Li4MgN2 (R-3m, No. 166) by r2SCAN => crystallographic density Dx 2.05 g cm⁻³, energy relative to competing phases 15 meV/atom, crystal binding energy relative to isolated atoms 3.09 eV/atom
BiI3-type erbium iodide by optB86b-vdW => crystallographic density Dx 5.57 g cm⁻³, energy relative to competing phases -210 meV/atom; vs measured: density 5.5 g/cm³ (hexagonal, approximate)
Th(PO4)F (Pnma, No. 62) by r2SCAN => crystallographic density Dx 5.65 g cm⁻³, crystal binding energy relative to isolated atoms 6.52 eV/atom
CsMg4Sb3 (P4/mmm) by PBE => crystallographic density Dx 3.76 g cm⁻³, energy relative to competing phases -47 meV/atom, crystal binding energy relative to isolated atoms 2.36 eV/atom